## tetragonal EuNiSn₃ in I4mm
MGGAC results
net spin moment: 1.4 Bohr magnetons per atom

## tetragonal Ca₅Pb₄Al in P4/mmm
PET-MAD-S 1.6 (machine-learned potential) results
volume per atom: 29 Å^3/atom

## monoclinic SnWS₂Se₂ in C2/m
rVV10 results
near-Fermi-level density of states (DOS, window half-width ≈ 0.2 eV): 0.434 states/eV per atom

## tetragonal Nb₅Mo₄Fe in P4/mmm
SevenNet-l3i5 (machine-learned potential) results
Voigt–Reuss–Hill shear modulus: 40.10 GPa
Young's modulus (Voigt–Reuss–Hill average): 112.9 GPa
single-crystal elastic constant C11: 263.5 GPa
single-crystal elastic constant C12: 172.7 GPa
single-crystal elastic constant C13: 177.0 GPa
single-crystal elastic constant C33: 254.1 GPa